Simulation summary

v2-sregTM gives ScIr2Cd (Fm-3m) a DOS near EF (about ±0.2 eV) of 0.488 states/eV per atom and a Fermi velocity averaged over the Fermi surface of 6.500 10⁵ m/s.
OFR2 gives Ni2CuAl (P2/m) a DOS near EF (about ±0.2 eV) of 0.699 states/eV per atom.
DFT-PBEsol gives FeAlSi2 (Cmcm) (+4.5% [001] uniaxial strain, lateral dimensions fixed) a DOS near EF (about ±0.2 eV) of 0.399 states/eV per atom, a strain energy of 22.00 meV per atom and a uniaxial stress (+ tensile, − compressive) of 11.68 GPa.
MS2 gives RuIr3 (Pm-3m) a DOS near EF (about ±0.2 eV) of 0.894 states/eV per atom.